wurtzite Al$_{0.67}$Sc$_{0.33}$N alloyed with La at 16.7% of the cation sites, (0001) growth plane, +3% biaxial strain, disorder represented by a single quasi-random Al$_{24}$Sc$_{16}$La$_{8}$N$_{48}$ supercell
functional: r2SCAN+rVV10
effective coordination number of nitrogen: 3.4
mean interatomic distance from N to its bonded neighbors: 2.014 Å

wurtzite GaN with Zn on 8.33% of the cation sites and Hf on 8.33% of the cation sites, (0001) film at -2% biaxial strain, one quasi-random Ga40Zn4Hf4N48 cell
functional: r2SCAN+rVV10
effective coordination number of nitrogen: 4.0
mean interatomic distance from N to its bonded neighbors: 1.943 Å